DFT results

| formula | space group | case | method | remark | result |
|---|---|---|---|---|---|
| SrAg2GeS4 | Pmn21 | - | PBEsol | - | effective mass of electrons 0.20 mₑ |
| monoclinic Al<sub>2</sub>Ga<sub>3</sub>InN<sub>6</sub> | C2, No. 5 | - | PET-OMAD-S (machine-learned potential) | - | formation enthalpy -0.78 eV atom⁻¹ |
| tetragonal ZnAgY<sub>4</sub> | P4/mmm, No. 123 | neutral point defect Y<sub>Zn</sub>, 24-site supercell | SOGGA | - | density of states N(E) averaged over approximately E<sub>F</sub> ± 0.4 eV 1.263 states/eV per atom |
| V6WSi | Pm-3 | Mo substituting for V, 1 in 24 | HSE06 | - | density of states N(E) averaged over approximately E<sub>F</sub> ± 0.4 eV 0.570 states/eV per atom |
| cubic CoPSe | P2<sub>1</sub>3, No. 198 | (001) facet, 8.3 Å thick film | LDA | - | ionisation energy 5.11 eV |
| cubic V<sub>3</sub>Te | Pm-3n, No. 223 | - | PBEsol | - | density of states N(E) averaged over approximately E<sub>F</sub> ± 0.4 eV 0.643 states/eV per atom |
| monoclinic VHfS<sub>2</sub>Se<sub>2</sub> | Pm, No. 6 | 2D slab, 2 monolayers | r²SCAN+D3(BJ) | doubtful | workfunction 5.99 eV |
| Cu3BiO4 | Pm-3n | Cl substituting for O, 1 in 16 | PBEsol | - | substitution energy 1.73 eV |
| trigonal TiZr<sub>2</sub>HfN<sub>4</sub> | P3m1, No. 156 | (11-20) facet, 7.7 Å thick film | MS1 | - | workfunction 3.77 eV |
| CdSiAs2 | P-4m2 | neutral Cd vacancy, 32-atom cell, from the pure elements | r2SCAN | - | formation energy E<sub>f</sub> 1.01 eV |
| rhombohedral GaNiRu<sub>2</sub>Sc<sub>4</sub> | R-3m, No. 166 | neutral point defect Vac<sub>Ga</sub>, 32-site supercell | vdW-DF3-opt1 | - | density of states N(E) averaged over approximately E<sub>F</sub> ± 0.4 eV 0.560 states/eV per atom |
| hexagonal Ru<sub>3</sub>Nb | P6<sub>3</sub>/mmc, No. 194 | (0001) facet, 8.7 Å thick film | HSE06 | doubtful: it includes the strain energy of another functional's geometry | E<sub>surf</sub> 2.30 J m⁻² |
| orthorhombic Al<sub>8</sub>Ga<sub>3</sub>La<sub>3</sub> | Immm, No. 71 | - | OFR2 | - | density of states N(E) averaged over approximately E<sub>F</sub> ± 0.4 eV 0.344 states/eV per atom |
| rhombohedral HgAsP | R3m, No. 160 | (11-20) facet, 10.2 Å thick film | LDA | doubtful: it includes the strain energy of another functional's geometry | E<sub>surf</sub> 0.52 J m⁻² |
| orthorhombic Ti<sub>7</sub>As<sub>2</sub>S<sub>2</sub> | Imm2, No. 44 | neutral point defect Vac<sub>Ti</sub> (3-fold site), 33-site supercell | HSE12s | - | density of states N(E) averaged over approximately E<sub>F</sub> ± 0.4 eV 0.533 states/eV per atom |
| 2H-TaSe2 | P63/mmc | Cu substituting for Ta, 1 in 8 | optB88-vdW | - | density of states N(E) averaged over approximately E<sub>F</sub> ± 0.4 eV 0.529 states/eV per atom |
| monoclinic GaZn<sub>8</sub>Mg<sub>3</sub> | Cm, No. 8 | neutral point defect Vac<sub>Zn</sub> (site 2 of 4), 36-atom supercell, referenced to the pure elements | PBEsol | - | formation energy E<sub>f</sub> 0.44 eV |
| Hf2S | P63/mmc | Ir substituting for Hf, 1 in 16 | r²SCAN-L | - | density of states N(E) averaged over approximately E<sub>F</sub> ± 0.4 eV 0.433 states/eV per atom |
| Mg2Hg4Se3Te3 | P1 | Cd substituting for Hg (site 3 of 4), 1 in 12 | r2SCAN | - | substitution energy -0.89 eV |
| monoclinic Sn<sub>4</sub>MgTe<sub>5</sub> | C2/m, No. 12 | neutral point defect Vac<sub>Te</sub> (site 2 of 3), 30-site supercell | B3PW91 | - | calculated largest E<sub>g</sub> near the Fermi energy 0.780 eV; calculated energy gap between occupied and unoccupied states 0.780 eV |
| tetragonal ZnBeSi<sub>2</sub>As<sub>4</sub> | I-4, No. 82 | - | PBEsol | doubtful | effective mass of electrons 0.30 mₑ |
| trigonal Cu<sub>2</sub>Rh | P-3m1, No. 164 | (0001) facet, 12.5 Å thick film | HSE06 | doubtful | workfunction 4.84 eV |
| tetragonal CrRb<sub>2</sub>F<sub>5</sub> | P4/mmm, No. 123 | neutral point defect F<sub>i</sub>, 32-site supercell | r2SCAN | doubtful | cell spin magnetic moment 0.000 μB; largest single-site spin moment (m<sub>max</sub>) 2.318 μB |
| orthorhombic Ti<sub>5</sub>SiCN<sub>3</sub> | Imm2, No. 44 | - | PBEsol | - | volume per atom 10.7 Å^3/atom |